| formula | symmetry | system | theory | remark | result |
|---|---|---|---|---|---|
| GaSb | - | v_Sb-H_i associate, lowest-energy configuration for each charge state | HSE06 | not checked against measurements | (+2/0) charge transition level above the VBM at -1.5% hydrostatic volume change 0.160 eV; (+2/0) charge transition level above the VBM at +1.5% hydrostatic volume change 0.333 eV; E_v-referenced +2/0 charge-state transition energy at +2% biaxial strain in the (001) plane, most favourable orientation 0.197 eV; ε(+2/0) − E_VBM for the lowest-energy orientation under [110] uniaxial stress at -1% strain 0.101 eV; ε(+2/0) − E_VBM for the lowest-energy orientation under [110] uniaxial stress at +1% strain 0.232 eV |
| beta-Si3N4 | - | C_N-Mg_Si associate, lowest-energy configuration for each charge state | HSE06 | the pair may not be bound; the supercell may bias an open shell's anisotropy; its two charges lie on unlike sites or axes; not checked against measurements | (-1/-2) charge transition level above the VBM at -1.5% hydrostatic volume change 2.827 eV; (-1/-2) charge transition level above the VBM at +1.5% hydrostatic volume change 2.639 eV; Fermi level above E_V at which the stable charge state changes between -1 and -2, with -2% biaxial strain in the (001) plane 2.559 eV; Fermi level above E_V at which the stable charge state changes between -1 and -2, with +2% biaxial strain in the (001) plane 2.976 eV; ε(-1/-2) − E_VBM for the lowest-energy orientation under [100] uniaxial stress at -1% strain 2.711 eV; ε(-1/-2) − E_VBM for the lowest-energy orientation under [100] uniaxial stress at +1% strain 2.760 eV |
| corundum (Al2O3) | - | C_Al-v_Al associate, lowest-energy configuration for each charge state | HSE06 | the supercell may bias an open shell's anisotropy; not checked against measurements | (-1/-2) charge transition level above the VBM at -1.5% hydrostatic volume change 1.694 eV; (-1/-2) charge transition level above the VBM at +1.5% hydrostatic volume change 1.671 eV; Fermi level above E_V at which the stable charge state changes between -1 and -2, with -2% biaxial strain in the (001) plane 1.702 eV; Fermi level above E_V at which the stable charge state changes between -1 and -2, with +2% biaxial strain in the (001) plane 1.471 eV; ε(-1/-2) − E_VBM for the lowest-energy orientation under [100] uniaxial stress at -1% strain 1.714 eV; ε(-1/-2) − E_VBM for the lowest-energy orientation under [100] uniaxial stress at +1% strain 1.669 eV |
| rutile GeO2 | - | Sb_Ge-v_O associate, lowest-energy configuration for each charge state | HSE06 | the pair may not be bound; not checked against measurements | (+3/+1) charge transition level above the VBM at -1.5% hydrostatic volume change 1.181 eV; (+3/+1) charge transition level above the VBM at +1.5% hydrostatic volume change 1.266 eV; Fermi level above E_V at which the stable charge state changes between +3 and +1, with -2% biaxial strain in the (001) plane 1.247 eV; Fermi level above E_V at which the stable charge state changes between +3 and +1, with +2% biaxial strain in the (001) plane 1.234 eV; defect level E(+3/+1) − E_v, uniaxially stressed along [100] to -1% strain 1.232 eV; defect level E(+3/+1) − E_v, uniaxially stressed along [100] to +1% strain 1.229 eV |
| wurtzite AlN | P63mc | B on Al's site next to Zr on Al's site, in its lowest form at each charge | HSE06 | its two charges lie on unlike sites or axes; not checked against measurements | (0/-1) charge transition level above the VBM at -1.5% hydrostatic volume change 5.136 eV; (0/-1) charge transition level above the VBM at +1.5% hydrostatic volume change 4.910 eV; Fermi level above E_V at which the stable charge state changes between 0 and -1, with +2% biaxial strain in the (001) plane 4.589 eV; ε(0/-1) − E_VBM for the lowest-energy orientation under [100] uniaxial stress at -1% strain 5.022 eV; ε(0/-1) − E_VBM for the lowest-energy orientation under [100] uniaxial stress at +1% strain 4.933 eV |
| bixbyite In2O3 | - | Hf_In-O_i associate, lowest-energy configuration for each charge state | HSE06 | the pair may not be bound; the supercell may bias an open shell's anisotropy; not checked against measurements | (+2/+1) charge transition level above the VBM at -1.5% hydrostatic volume change 0.232 eV; (+2/+1) charge transition level above the VBM at +1.5% hydrostatic volume change 0.334 eV; E_v-referenced +2/+1 charge-state transition energy at -2% biaxial strain in the (001) plane, most favourable orientation 0.198 eV; E_v-referenced +2/+1 charge-state transition energy at +2% biaxial strain in the (001) plane, most favourable orientation 0.334 eV; ε(+2/+1) − E_VBM for the lowest-energy orientation under [110] uniaxial stress at -1% strain 0.269 eV; ε(+2/+1) − E_VBM for the lowest-energy orientation under [110] uniaxial stress at +1% strain 0.298 eV |
| 4H-SiC | P63mc | As on Si's site next to S on C's site, in its lowest form at each charge | HSE06 | the pair may not be bound; not checked against measurements | (+2/+1) charge transition level above the VBM at -1.5% hydrostatic volume change 1.450 eV; (+2/+1) charge transition level above the VBM at +1.5% hydrostatic volume change 1.395 eV; Fermi level above E_V at which the stable charge state changes between +2 and +1, with -2% biaxial strain in the (001) plane 1.342 eV; Fermi level above E_V at which the stable charge state changes between +2 and +1, with +2% biaxial strain in the (001) plane 1.312 eV; ε(+2/+1) − E_VBM for the lowest-energy orientation under [100] uniaxial stress at -1% strain 1.356 eV; ε(+2/+1) − E_VBM for the lowest-energy orientation under [100] uniaxial stress at +1% strain 1.383 eV |